DFT results

| Crystal | Case | Theory | Remark | Adsorption energy (negative if bound) [eV] |
|---|---|---|---|---|
| Mo(CO)₆ on the silanol-free α-quartz SiO₂(0001) surface terminated by Si–O–Si bridges | molecularly adsorbed at 0.70 per nm² | rev-vdW-DF2//r2SCAN+rVV10 | not checked against measurements | -0.30 |